{"compound": "low quartz (silica)", "system": "As–P complex (As_Si–P_Si), charge +1, spin 1/2, about C1 symmetry, nucleus: O with 1 Si at 1.65 Å and 1 As at 1.72 Å, 1.72 Å from the atom with the most spin", "method": "HSE06", "remark": "this charge is never the stable one", "isotropic ¹⁷O HFCC [MHz]": -48.5, "anisotropic ¹⁷O hyperfine coupling constant b (A∥ = a + 2b) [MHz]": -9.12, "¹⁷O quadrupole coupling constant [MHz]": -8.28, "asymmetry parameter of the electric-field-gradient (EFG) tensor": 0.22, "spin-up minus spin-down electron count in the atom's Voronoi cell [electrons]": 0.048, "integrated s spin density inside the atomic PAW sphere [electrons]": 0.006}
{"compound": "the gas-phase dissociative ionization e⁻ + TaCl5(thf) → TaCl4(thf)⁺ + Cl + 2 e⁻", "system": "thf: tetrahydrofuran", "method": "B2GP-PLYP-D3(BJ)//ωB97X-D3(BJ)", "remark": "not checked against measurements", "thermochemical threshold at 0 K [eV]": 10.11}
{"compound": "monoclinic Al7InN8", "space_group": "#8", "system": "K-for-Al substitution, chemically ordered alloy, 2a site, 4 N neighbors, mean bond length 1.91 Å", "method": "r2SCAN", "remark": "a lower state may be missing", "unpaired-electron count n_unp at a net charge of -1": 1, "unpaired-electron count n_unp at a net charge of -2": 0.0}
{"compound": "vacuum-separated HfO2 (100) slab containing 6 cation planes and constructed from the antipolar orthorhombic structure (space group Pbca)", "system": "Miller indices referred to a 10.0 × 5.2 × 5.0 Å cell, 4 H2O adsorbed per 26 Å² surface cell on each side", "method": "HSE06 on r2SCAN+rVV10 geometries", "remark": "not checked against measurements", "ΔE vs. bulk m-phase (P21/c) and free H2O at 0 K [meV per cation]": -118.1, "bulk energy difference ΔE, parent phase minus monoclinic (P21/c) phase [meV per cation]": 57.8}
{"compound": "atomic Cl adsorbed on H-covered Ru(0001) (1 ML H in fcc sites)", "system": "0.99/nm² coverage", "method": "r2SCAN+rVV10", "remark": "not checked against measurements", "ΔE_ads (negative means binding) [eV]": -2.47, "adsorption energy with respect to 1/2 Cl2(g) [eV]": -1.16}
{"compound": "diamond cubic Si", "space_group": "Fd-3m", "system": "Mn on Si's site, in its lowest form at each charge", "method": "r2SCAN", "transition level ε(+/0) measured from the VBM [eV]": 0.16, "linear pressure coefficient of ε(+1/0) − E_VBM [meV/GPa]": 0, "pressure coefficient of the (+1/0) transition level relative to the conduction band, as depth below the CBM [meV/GPa]": -17, "measured": "Si (Fd-3m): defect level above the valence band 0.39 eV (for Mn, substitutional Mn, single donor (0/+) transition)"}
{"compound": "amorphous InGaZnO4 with a low mass density of 4.75 g cm⁻³", "system": "Zn atom (neighbours O at 1.90, 1.94, 1.95 and 2.25 Å; nearest metal Ga at 3.06 Å; 2.4 Å from the defect) at interstitial H (charge +1; as a hydroxyl; nearest metals Zn at 2.4 Å, Zn at 2.4 Å, Ga at 2.7 Å, In at 2.9 Å and Zn at 3.4 Å)", "method": "r2SCAN ΔSCF", "remark": "not checked against measurements; a learned potential made the glass; without the cell's charged background, about 0.2 eV higher per unit of positive charge", "Zn 2p core-level shift (CLS) from the mean Zn binding energy in the pristine film [eV]": 0.20}
{"compound": "CH3F* → CH3* + F* on the Al-terminated Al3Ta(110) surface", "method": "harmonic transition-state theory on optB88-vdW//rev-vdW-DF2", "remark": "the same calculation in rev-vdW-DF2 missed its lab check on barriers", "log₁₀ of the forward rate constant kf (s⁻¹) at 200 °C": 9.3, "log₁₀ of the forward rate constant kf (s⁻¹) at 300 °C": 10.0, "log₁₀ of the forward rate constant kf (s⁻¹) at 400 °C": 10.4, "log10(k_rev/s⁻¹) at 300 °C, per site at unit coverages": -10.4, "log10 γ at 300 °C, γ = reaction probability per gas-surface collision": -2.2}
{"compound": "GaMe3 adsorbed on Ir(111), with a quarter layer of O in fcc hollows (2×2)", "system": "coverage 0.98 per nm², reacted: split into GaCH3 (on Ir) and 2 × CH3 (on Ir), 2 Ga-C bonds opened", "method": "rev-vdW-DF2", "remark": "not checked against measurements; other products may be lower", "reaction energy for chemisorption from the gas, with reaction at the surface (negative = exothermic) [eV]": -3.01}
{"compound": "deposition of solid Mo from gaseous Mo(PF3)6 and CH3OH by Mo(PF3)6 + 9 CH3OH → Mo + 9 CO + 6 PH3 + 18 HF, with all other species gaseous", "method": "RPBE//rev-vdW-DF2", "remark": "this method missed its lab check, putting depositions too far uphill", "ZPE-uncorrected reaction energy (electronic energies only) [eV]": 20.81, "thermodynamic driving force as ΔG of reaction at 200 °C, each gas at 1 bar [eV]": 1.82, "thermodynamic driving force as ΔG of reaction at 300 °C, each gas at 1 bar [eV]": -1.54, "thermodynamic driving force as ΔG of reaction at 400 °C, each gas at 1 bar [eV]": -4.90}
{"compound": "reaction Ti(CH3)2Cp2* → Ti(cyclo[CCHCHCHCH])(CH3)2(Cp)* + H* on Si-terminated C49-TiSi2(021) (axes a < c < b)", "method": "harmonic transition-state theory on r2SCAN+rVV10//rev-vdW-DF2", "remark": "the same calculation in rev-vdW-DF2 missed its lab check on barriers; the barrier may be far too high, as the path may not begin at the reactant's lowest pose", "log₁₀ of the forward rate constant kf (s⁻¹) at 200 °C": -1.7, "log₁₀ of the forward rate constant kf (s⁻¹) at 300 °C": 1.0, "log₁₀ of the forward rate constant kf (s⁻¹) at 400 °C": 2.9, "log10(k_rev/s⁻¹) at 300 °C, per site at unit coverages": -1.5, "log10 γ at 300 °C, γ = reaction probability per gas-surface collision": -5.4}
{"compound": "otherwise H-saturated Si(111)", "system": "reaction Br* + H* → HBr(g) (recombinative desorption) at two neighbouring top atoms (Si-Br and Ge-H), 1.15 nm² surface cell", "method": "HSE06-D3(BJ)//r2SCAN+rVV10", "remark": "not checked against measurements; a state with two lone dangling bonds may have a lower, spin-polarized form", "ΔE_rxn (separated products) [eV]": 3.06, "ΔE_rxn (adsorbed products, before desorption) [eV]": 2.64, "desorption energy of the gas-phase product [eV]": 0.42}
{"compound": "amorphous InZnO_x (In/Zn = 1/2)", "system": "O atom (bonded to 1 In and 3 Zn; 2.93 Å from the defect) (the higher in coupling of 2 such) at an O vacancy holding one H (charge -1; as H on metal; the missing O was bonded to 1 In and 3 Zn; nearest metals In at 1.9 Å, Zn at 1.9 Å, Zn at 2.3 Å, Zn at 2.4 Å and Zn at 3.6 Å)", "method": "r2SCAN", "remark": "such values missed their lab check; a learned potential made the glass; it may ionize in a larger cell; metals trap two of the electrons, and in HSE06 such forms are almost never as stable as charge +1", "¹⁷O quadrupolar coupling constant C_Q [MHz]": 2.36, "EFG tensor asymmetry": 0.70}
{"compound": "gas-phase oxidative addition Ru(tmm)(CO)2 + HI → RuH(tmm)I(CO)2", "system": "tmm: trimethylenemethane", "method": "transition-state theory with Eckart tunneling on r2SCAN-D4//ωB97X-D3(BJ)", "remark": "the same calculation in ωB97M-V missed its lab check on rates; in ωB97M-V at 300 °C it's limited by the product's own Gibbs energy, so only an upper bound; a species has a lower, rearranged form; needs a change of spin, so may be far slower; overstated, as the saddle lies below the reactants; may be far slower at low pressure; a species is a high-lying triplet, not what would really form", "log10 of the HPL rate coefficient (cm³ molecule⁻¹ s⁻¹) on the singlet PES at 100 °C": -14.4, "log10 of the HPL rate coefficient (cm³ molecule⁻¹ s⁻¹) on the singlet PES at 200 °C": -13.8, "log10 of the HPL rate coefficient (cm³ molecule⁻¹ s⁻¹) on the singlet PES at 300 °C": -13.4, "log10 of the HPL rate coefficient (cm³ molecule⁻¹ s⁻¹) on the singlet PES at 400 °C": -13.1}
{"compound": "V grown pseudomorphically on Ni(100)", "method": "RPBE", "remark": "the same calculation in r2SCAN+rVV10 missed its lab check on wetting", "ΔE per atom for adding monolayer 1 from unstrained bulk metal (< 0 for wetting) [eV]": 0.17, "formation energy per atom of monolayer 2 relative to the unstrained bulk metal [eV]": -0.20, "formation energy per atom of monolayer 3 relative to the unstrained bulk metal [eV]": 0.16, "areal energy cost of depositing the first monolayer from the bulk metal (negative if favorable) [J/m²]": 0.43, "first-layer binding energy per atom with respect to isolated gas-phase atoms (positive if bound) [eV]": 4.66, "energy change per atom on swapping the first monolayer with the substrate's outermost layer [eV]": -0.65}
{"compound": "amorphous InGaO_x (In/Ga = 1/2)", "system": "O atom (bonded to 3 Ga; 2.39 Å from the defect) at an O vacancy holding one H (charge -1; as H on metal; the missing O was bonded to 2 In and 2 Ga; nearest metals Ga at 1.9 Å, Ga at 2.4 Å, In at 2.5 Å, In at 2.6 Å and In at 2.7 Å)", "method": "r2SCAN", "remark": "such values missed their lab check; a learned potential made the glass; metals trap two of the electrons, and in HSE06 such forms are almost never as stable as charge +1", "¹⁷O quadrupolar coupling constant C_Q [MHz]": 3.09, "EFG tensor asymmetry": 0.24}